First-principles data

hydrogen-terminated silicon (111) with one Si-H bond per top-layer atom, etch step (*Si)2SiI2 + HI(g) → (*Si)SiI3 + *SiH (HI breaking the Si-Si back bond; once the site has reacted with 1 HI), 1.15 nm² cell by r²SCAN+rVV10 (remark: not checked against measurements) -> adsorption energy before reaction (negative if bound) -0.24 eV, reaction energy (from the separated reactants to the product, at the best site found) -0.28 eV
low-cristobalite SiO2(101) with 4.9 Si–CH3 per square nanometre, etch step (*O)3Si(CH3) + HF(g) → (*O)2SiF(CH3) + *OH (HF breaking the Si-O back bond), 1.63 nm² cell by r²SCAN+rVV10 (remark: not checked against measurements) -> adsorption energy before reaction (negative if bound) -0.47 eV, reaction energy (from the separated reactants to the product) 0.48 eV, reaction energy (from the separated reactants to the product, at the best site found) -0.45 eV
c(4×4)α reconstruction of clean GaAs(001), reaction H2S(g) → SH* + H* (dissociative adsorption; SH goes to the Ga atom and H to the As atom) at the two atoms of one dimer (bare Ga and bare As), the dimer is the middle one of its block, 1.28 nm² cell by HSE06-D3(BJ)//r²SCAN+rVV10 (remark: not checked against measurements) -> adsorption energy before reaction (negative if bound) -0.73 eV, reaction energy (from the separated reactants to the product) -0.84 eV
Ge(110), with one H on each top Ge atom, etch step (*Ge)(*GeH)2Ge(OCH3) + HF(g) → (*Ge)(*GeH)GeF(OCH3) + *GeH2 (HF breaking the Ge-Ge chain bond), 1.36 nm² cell by r²SCAN+rVV10 (remark: not checked against measurements) -> adsorption energy before reaction (negative if bound) -0.51 eV, reaction energy (from the separated reactants to the product) 0.52 eV, reaction energy (from the separated reactants to the product, at the best site found) 0.46 eV
β-Si3N4(0001) with a mixed termination of 6.0 NH2 nm⁻² and 6.0 NH nm⁻², etch step (*N)2(*NH)SiH + H2O(g) → (*N)2SiH(OH)···*NH2 (H2O adding across the Si-N back bond (to *NH)), 1.50 nm² cell by HSE06-D3(BJ)//r²SCAN+rVV10 with a ωB97M-V cluster correction (remark: not checked against measurements) -> adsorption energy before reaction (negative if bound) -0.57 eV
otherwise H-covered 3C-SiC(001)-2×1, reaction H(g) + SiH2Cl* → SiH2* + HCl(g) (abstraction by a radical) at a surface Si atom, a neighbouring Si bears H, 1.52 nm² cell by r²SCAN+rVV10 (remark: not checked against measurements) -> adsorption energy before reaction (negative if bound) -0.09 eV, reaction energy (from the separated reactants to the separated products) 0.05 eV, reaction energy (from the separated reactants to the adsorbed products, before desorption) -0.08 eV, desorption energy of the gaseous product 0.13 eV
Si0.5Ge0.5(100)(2×1)-H with all dimer atoms singly H-terminated, reaction Si-H* + AlCl3 → Si-AlCl2* + HCl (ligand exchange on a hydrogen-ended surface), 1.22 nm² cell by r²SCAN+rVV10 (remark: not checked against measurements; one random arrangement of the alloy) -> adsorption energy before reaction (negative if bound) -0.77 eV, reaction energy (from the separated reactants to the separated products) 0.97 eV, reaction energy (from the separated reactants to the adsorbed products, before desorption) 0.40 eV, desorption energy of the gaseous product 0.57 eV
hydroxylated β-Ga2O3(010), with 5.8 terminal OH and 5.8 bridging OH per nm², reaction O-H* + Ga(tBu)3 → O-Ga(tBu)2* + isobutane (first ligand exchange), 1.37 nm² cell by rev-vdW-DF2//r²SCAN+rVV10 (remark: not checked against measurements) -> adsorption energy before reaction (negative if bound) -0.91 eV, reaction energy (from the separated reactants to the separated products) -1.96 eV, reaction energy (from the separated reactants to the separated products, at the best site found) -2.16 eV, reaction energy (from the separated reactants to the adsorbed products, before desorption) -2.24 eV, desorption energy of the gaseous product 0.29 eV
HfO2(-111) (monoclinic phase, bare surface), etch step *HfBr + HBr(g) → *HfBr-Br + H (on 1 O), where Br is shared with Hf (HBr splitting its H-Br bond; once the site has reacted with 1 HBr), 1.31 nm² cell by rev-vdW-DF2//r²SCAN+rVV10 (remark: not checked against measurements) -> adsorption energy before reaction (negative if bound) -0.68 eV
otherwise bare GaP(110) surface, reaction PH3(g) + CH3* → PH2* + CH4(g) (exchange with a surface group; the molecule's H atom bonds to the surface group's C atom, and the rest of the molecule stays on the surface) at a surface Ga atom, a neighbouring P bears H, 1.25 nm² cell by HSE06-D3(BJ)//r²SCAN+rVV10 (remark: not checked against measurements) -> adsorption energy before reaction (negative if bound) -1.08 eV, reaction energy (from the separated reactants to the separated products) -0.76 eV, reaction energy (from the separated reactants to the adsorbed products, before desorption) -1.04 eV, desorption energy of the gaseous product 0.28 eV
hydroxylated wurtzite ZnO(0001) with 5.6×10¹⁴ cm⁻² bridging OH groups, reaction O-H* + Zn(acac)2 → O-Zn(acac)* + Hacac (first ligand exchange), 1.08 nm² cell by RPBE//r²SCAN+rVV10 (remark: not checked against measurements; a bond of the adsorbed molecule has already changed; the polar slab has an unscreened field) -> adsorption energy before reaction (negative if bound) 0.55 eV
clean Ge(001)-(2×1), reaction SiHCl3(g) → SiCl3* + H* (dissociative adsorption; SiCl3 goes to the Sn atom and H to the Ge atom) at the two atoms of one dimer (bare Ge and bare Sn), 2.56 nm² cell by r²SCAN+rVV10 (remark: not checked against measurements) -> adsorption energy before reaction (negative if bound) -0.44 eV, reaction energy (from the separated reactants to the product) -1.40 eV
GaN(0001) with 75 % Cl coverage relative to top-layer Ga, etch step *GaCl2 + HCl(g) → *GaCl2-Cl + H (on 1 N), where Cl is shared with Ga and Ga (HCl splitting its H-Cl bond), 1.05 nm² cell by RPBE//r²SCAN+rVV10 (remark: not checked against measurements; the polar slab has an unscreened field) -> adsorption energy before reaction (negative if bound) 0.05 eV, reaction energy (from the separated reactants to the product) 2.03 eV
H-covered InN(000-1), reaction Ga(C2H5)3(g) + H* → Ga(C2H5)2* + C2H6(g) (exchange with a surface group; the molecule's C atom bonds to the surface group's H atom, and the rest of the molecule stays on the surface) at a surface N atom, H on three top atoms in four, 1.30 nm² cell by ωB97M-V//r²SCAN+rVV10 (remark: not checked against measurements) -> adsorption energy before reaction (negative if bound) -2.10 eV, reaction energy (from the separated reactants to the separated products) -0.91 eV, reaction energy (from the separated reactants to the adsorbed products, before desorption) -1.25 eV, desorption energy of the gaseous product 0.34 eV